* Mg₃ZrAg₄ (space group P4/mmm): HSE06 volume per atom 19 Å³ per atom